Computed values

- wolframite TaInO4, tungsten substitutional on tantalum: r²SCAN with HSE06 band edges emission FWHM at room temperature for hole capture in charge state 0 0.66 eV
- corundum-type Nb2Mg4O9, niobium antisite on the magnesium site, 4d position, fractional coordinates 1/3, 2/3, 0.31: r²SCAN with HSE06 band edges emission FWHM at room temperature for hole capture in charge state +2 0.72 eV
- 1T-HfSe2 (space group P-3m1, No. 164), tantalum substitutional on hafnium: DFT-HSE06 emission FWHM at room temperature for hole capture in charge state 0 0.28 eV
- BaZrO3 (space group R-3c), V on Zr's site: r²SCAN with HSE06 band edges emission FWHM at room temperature for hole capture in charge state 0 0.65 eV
- Nb2SnO6 (space group C2/c, No. 15), interstitial niobium: r²SCAN with HSE06 band edges emission FWHM at room temperature for hole capture in charge state +3 0.59 eV
- Si5O25P6 (space group R-3, No. 148), niobium substitutional on silicon, 6c site (0, 0, 0.18): r²SCAN with HSE06 band edges emission FWHM at room temperature for hole capture in charge state 0 0.82 eV
- CuAu-ordered InCuS2 (space group P-4m2, No. 115), indium antisite on the sulfur site: DFT-HSE06 emission FWHM at room temperature for hole capture in charge state 0 0.29 eV
- double perovskite YBa2SbO6 (space group Fm-3m, No. 225), vacancy on the yttrium sublattice: r²SCAN with HSE06 band edges spectral width of the emission at room temperature (e⁻ capture, initial q = -2) 0.63 eV
- Cs2I4O11 (space group P21/c), Cs vacancy, site 4e at 0.12 0.25 0.06: r²SCAN with HSE06 band edges spectral width of the emission at room temperature (e⁻ capture, initial q = 0) 0.74 eV
- Ti5BaO11 (space group P21/c, No. 14), manganese substitutional on titanium, reduced coordinates (0.49, 0.17, 0.07), position 4e: r²SCAN with HSE06 band edges emission FWHM at room temperature for hole capture in charge state -1 0.70 eV
- Y6WO12 (space group R-3), interstitial W: r²SCAN with HSE06 band edges (remark: further charges may be stable) spectral width of the emission at room temperature (e⁻ capture, initial q = +6) 0.68 eV
- W2LaRbO8 (space group C2/m, No. 12), tungsten antisite on the lanthanum site: r²SCAN with HSE06 band edges emission FWHM at room temperature for hole capture in charge state +2 0.68 eV
- TiGeO4 (space group Cmmm), Cl on O's site, site 4h at 0.2 0 0.5: r²SCAN with HSE06 band edges (remark: further charges may be stable) emission FWHM at room temperature for hole capture in charge state 0 0.57 eV
- Ba3(BO3)As (space group P63/mmc), C on As's site: r²SCAN with HSE06 band edges spectral width of the emission at room temperature (e⁻ capture, initial q = 0) 0.40 eV
- ScLi2IO6 (space group R3, No. 146), interstitial oxygen: r²SCAN with HSE06 band edges spectral width of the emission at room temperature (e⁻ capture, initial q = +1) 0.77 eV
- MgCN2 (space group R-3m, No. 166), cerium substitutional on magnesium: r²SCAN with HSE06 band edges emission FWHM at room temperature for hole capture in charge state 0 0.76 eV